Calculated properties

We ran rev-vdW-DF2 on adsorbed cyclo-C(CHCH2)CHCHCHCH on the (0001) surface of cobalt and found that its shortest C–Co bond length between adsorbate and surface is 1.99 Å and its r_max(C–C), adsorbate-internal bonds is 1.47 Å.
When CH3C(C)CH adsorbed on CoAl(110) exposing both Al and Co atoms is calculated with rev-vdW-DF2, the shortest C–Co bond length between adsorbate and surface is 1.82 Å, the shortest C–Al bond length between adsorbate and surface is 1.99 Å, the r_max(C–C), adsorbate-internal bonds is 1.51 Å and the longest C–H bond in the adsorbed species is 1.11 Å.
When chain-C6 adsorbed on Co/Si-terminated CoSi(100) (chain-C6: a chain of bare carbon atoms) is calculated with rev-vdW-DF2, the shortest C–Co bond length between adsorbate and surface is 1.82 Å, the shortest C–Si bond length between adsorbate and surface is 1.85 Å and the r_max(C–C), adsorbate-internal bonds is 1.33 Å.
When CO on Si-terminated CoSi2(111) with 2.7 Co atoms per nm² preadsorbed (lateral cell area: 1.12 nm²) is calculated with rev-vdW-DF2 (remark: the program warned about an electronic state), the shortest C–Co bond length between adsorbate and surface is 1.75 Å and the intra-adsorbate C–O bond length is 1.16 Å.